Calculated properties

| compound | space group | case | method | remark | result |
|---|---|---|---|---|---|
| La₃LiMnO₇ | P2₁/m | - | r²SCAN+U | - | bulk modulus 127 GPa |
| ZrTi6Sn4 | P63/mmc | - | r²SCAN+rVV10 | - | net moment 0.1 μB per atom |
| (110)-oriented Ba₅O₂Sb₂ surface | Ima2 | - | r2SCAN | - | surface energy 0.5 J/m² |
| DyPd₆Zr | Fm-3m | - | r2SCAN | - | volume 16 Å³ per atom |
| lead lutetium tantalate | I4/m | - | HSE06 | with spin-orbit coupling | energy above competing phases 75 meV/atom |
| Zr3N2 | Fddd | - | r²SCAN+rVV10 | - | density 6.90 g/cm³; energy above competing phases 9 meV/atom; cohesive energy 7.17 eV/atom; states at Fermi level 0.36 per eV per atom |
| AsF₅Tl₂ | Cm | - | r²SCAN+rVV10 | - | net moment 0.0 μB per atom |
| NiSc₆Te₂ | P-62m | - | r2SCAN | the magnetic order is undecided | largest atomic moment 0.06 μB; magnetisation 0.04 T; size of the spin polarisation at Fermi level 19 %; lead of parallel spins over the best other order 1 meV per magnetic atom |
| MgO₈Sb₄ | P1 | - | r2SCAN | - | energy of formation -1.5 eV per atom |
| OSb₈Ti₈Zr₈ | Cm | treated as non-magnetic | r2SCAN | - | density 7.00 g/cm³; cohesive energy 5.11 eV/atom; states at Fermi level 0.551 per eV per atom |
| FePd₇ | I4/mmm | - | r2SCAN | - | energy of the cheapest swap of two unlike atoms 0.26 eV |
| Fe5GaAl4 | P4/mmm | (111) surface | r2SCAN | - | surface energy 1.9 J/m² |
| PdAs2 | Pa-3 | - | r2SCAN | - | bulk modulus 122 GPa |
| Hf2Ge | I4/mcm | (111) surface | PBEsol | - | work function 3.9 eV |
| Cd₃Hg₈OsS₄Te₈ | Cm | - | HSE06 | - | computed band gap 0.0 eV |
| MnZn15Ge16P32 | I-4 | - | r2SCAN | - | density 4.14 g/cm³; energy above competing phases 5 meV/atom; cohesive energy 3.34 eV/atom |
| Ca₂Cu₃Rh | R-3m | - | r2SCAN | - | elongation of the equilibrium shape 1.09; flatness of the equilibrium shape 1; share of the equilibrium shape on its main form of face 18 %; mean surface energy of the equilibrium shape 1.08 J/m²; formation energy of a 5 nm particle -0.120 eV per atom; sphericity of the equilibrium shape 0.98 |
| pyroxene-type BiGaO₃ | - | - | HSE06 | - | computed band gap 3.1 eV |
| (311)-oriented full-Heusler Co₂MnSn surface | - | - | r2SCAN | - | surface energy 1.7 J/m² |
| Au₄CePd₇ | P-1 | - | r2SCAN | - | shear modulus 35 GPa; Young's modulus 98 GPa |
| Cu₂GeLi | Fm-3m | - | r2SCAN | - | net moment 0.0 μB per atom |
| Cu2HgGeSe3S | Cm | (001) surface | r2SCAN | on the first side of (001), C next to Cu, H to Cu and Se | barrier to splitting adsorbed CH4 in r2SCAN 2.13 eV; barrier to splitting gaseous CH4 in r2SCAN 2.059 eV; energy of CH4's fragments side by side in r2SCAN 2.02 eV; transition-state energy for splitting CH4 in r2SCAN 2.06 eV |
| PdGa8Ge3Br32 | C2/m | - | rev-vdW-DF2 | - | density 4.07 g/cm³ |
| Ca4Hg3Sb | Im-3m | - | r2SCAN | - | density 6.77 g/cm³; energy above competing phases 32 meV/atom; cohesive energy 2.28 eV/atom; states at Fermi level 0.76 per eV per atom |